Crystal & System & Method & Remark & Built-in voltage (top electron barrier minus bottom, at zero displacement field) [V] \\
\hline
ferroelectric Pca2_1 Hf0.5Zr0.5O2(001) film sandwiched between O-terminated RuO2(100) electrodes under short-circuit conditions & 8 cation planes thick, ordered alloy, rutile RuO2 strained to fit the film, abrupt single-domain model, polarization counted from cubic fluorite, with 1/2 H added for each outermost cation at its top interface & RPBE on r2SCAN+rVV10 geometries & not checked against measurements; an electrode reconstructed; sensitive to spin; such voltages were far off in lab checks, mostly with the wrong sign & -0.17 \\
short-circuited CoSi2/o-Hf0.5Zr0.5O2/CoSi2 heterostructure (polar Pca2_1 phase, Si-terminated electrodes, all layers (001)-oriented) & 8 cation planes thick, ordered alloy, fluorite-type CoSi2 strained to fit the film, abrupt single-domain model, polarization counted from cubic fluorite, with 1/2 O removed and 1/2 N added for each outermost cation at its top interface & LDA on r2SCAN+rVV10 geometries & not checked against measurements; the electrode is strained by up to 5.1%; such voltages were far off in lab checks, mostly with the wrong sign & 0.20 \\
zero-bias MIM junction of FE Hf0.5Zr0.5O2(111) (Pca2_1) with Ru(0001) on both sides & 6 cation planes thick, ordered alloy, hcp Ru strained to fit the film, abrupt single-domain model, polarization counted from cubic fluorite, with Ta in place of the metal of the electrode's first plane at its top interface & PBEsol on r2SCAN+rVV10 geometries & not checked against measurements; an electrode reconstructed; such voltages were far off in lab checks, mostly with the wrong sign & -0.56 \\
ferroelectric Pca2_1 ZrO2(001) film sandwiched between Ti-terminated TiN(111) electrodes under short-circuit conditions & 8 cation planes thick, rock-salt TiN strained to fit the film, abrupt single-domain model, polarization counted from cubic fluorite, with 1 O added for each outermost cation at its top interface & r2SCAN+rVV10 & not checked against measurements; such voltages were far off in lab checks, mostly with the wrong sign & 0.52 \\
zero-bias MIM junction of FE HfO2(001) (Pca2_1) with Mo(110) on both sides & 8 cation planes thick, bcc Mo strained to fit the film, abrupt single-domain model, polarization counted from cubic fluorite, with 1/2 N added for each outermost cation at its top interface & PBEsol on r2SCAN+rVV10 geometries & not checked against measurements; such voltages were far off in lab checks, mostly with the wrong sign & -0.21 \\
a shorted capacitor of wurtzite Al0.67Sc0.33N (0001) between Ru(0001) electrodes & 8 cation planes thick, ordered alloy with zigzag chains of the rarer cation, hcp Ru strained to fit the film, abrupt single-domain model, with 1/3 N removed for each outermost cation at its top interface & r2SCAN+rVV10 & not checked against measurements; such voltages were far off in lab checks, mostly with the wrong sign & -0.48 \\
wurtzite-phase Al0.67Sc0.33N(0001) layer between two molybdenum (110) contacts held at the same potential & 8 cation planes thick, ordered alloy with zigzag chains of the rarer cation, bcc Mo strained to fit the film, abrupt single-domain model, with Al in place of all the outermost cations at its top interface & RPBE on r2SCAN+rVV10 geometries & not checked against measurements; such voltages were far off in lab checks, mostly with the wrong sign & -0.03 \\
zero-bias MIM junction of FE Hf0.5Zr0.5O2(001) (Pca2_1) with W(110) on both sides & 8 cation planes thick, ordered alloy, bcc W strained to fit the film, abrupt single-domain model, polarization counted from cubic fluorite, with Ta in place of all the outermost cations and 1/2 O added for each outermost cation at its top interface & RPBE on r2SCAN+rVV10 geometries & not checked against measurements; such voltages were far off in lab checks, mostly with the wrong sign & -0.10 \\
wurtzite-phase AlN(0001) layer between two platinum (111) contacts held at the same potential & 8 cation planes thick, fcc Pt strained to fit the film, abrupt single-domain model, with 1/3 N removed and 1/3 O added for each outermost cation at its top interface & LDA on r2SCAN+rVV10 geometries & not checked against measurements; an electrode reconstructed; such voltages were far off in lab checks, mostly with the wrong sign & -0.43 \\
a shorted capacitor of polar (Pca21) Hf0.5Zr0.5O2 (001) between Ti-ended TiN(111) electrodes & 8 cation planes thick, ordered alloy, rock-salt TiN strained to fit the film, abrupt single-domain model, polarization counted from cubic fluorite, with Zr in place of all the outermost cations at its top interface & PBEsol on r2SCAN+rVV10 geometries & not checked against measurements; electrons in the film probably pin an interface's barrier; such voltages were far off in lab checks, mostly with the wrong sign & 0.08 \\